DFT results

Q: What does r²SCAN+rVV10, from the optical spectrum give for Cd₃K₂BH₄ (P3)?
A: The ω_p,intra is 4.29 eV.

Task: estimate the r²SCAN+rVV10, from the optical spectrum result for Pb₂NbS₂ (lead niobium sulfide) (R3m).
Answer: ω_p,intra 5.38 eV

Q: What does r²SCAN+rVV10, from the optical spectrum give for Ca3SnF4 (P4/mmm)?
A: The ω_p,intra is 4.05 eV.

Task: estimate the r²SCAN, from the optical spectrum result for BaCaNi₄P₄ (barium calcium nickel phosphide) (P4/mmm).
Answer: ω_p,intra 4.13 eV

Q: What does r²SCAN, from the optical spectrum give for intermetallic Y₄Pt₃ (P4/mmm)?
A: The ω_p,intra is 4.25 eV.

Task: estimate the PBEsol, from the optical spectrum result for TiNb8C8 (P-31m) (wavelength: 633, thickness: 10).
Answer: ω_p,intra 2.92 eV

Q: What does r²SCAN, from the optical spectrum give for intermetallic Y₂Os₃Be (P6₃/mmc)?
A: The ω_p,intra is 3.56 eV.

Q: What does r²SCAN+rVV10, from the optical spectrum give for ZrSb₃ (zirconium antimonide) (Im3̄m)?
A: The ω_p,intra is 6.47 eV.

Q: What does r²SCAN+rVV10, from the optical spectrum give for Zr₂CaCF₄ (P3̄m1)?
A: The ω_p,intra is 3.30 eV.

Q: What does r²SCAN, from the optical spectrum give for MgNiGe (magnesium nickel germanide) (Pnma)?
A: The ω_p,intra is 4.61 eV.

Q: What does r²SCAN, from the optical spectrum give for LuCo2Si2 (I4/mmm)?
A: The ω_p,intra is 4.17 eV.

Q: What does PBEsol, from the optical spectrum give for BaIn2Pb2 (I4/mmm) (wavelength: 300, thickness: 10)?
A: The ω_p,intra is 4.30 eV.

Task: estimate the r²SCAN+rVV10, from the optical spectrum result for Ca₂PdH₅ (calcium palladium hydride) (Immm) (wavelength: 633, thickness: 10).
Answer: ω_p,intra 4.06 eV

Task: estimate the r²SCAN, from the optical spectrum result for Mg₅Ag₃Sb (magnesium silver antimonide) (P6₃/mcm).
Answer: ω_p,intra 5.28 eV

Q: What does r²SCAN, from the optical spectrum give for CaAu₂Ge₂ (calcium gold germanide) (I4/mmm)?
A: The ω_p,intra is 5.86 eV.

Task: estimate the r²SCAN, from the optical spectrum result for Y₂CuSi₃ (yttrium copper silicide) (P6/mmm).
Answer: ω_p,intra 3.42 eV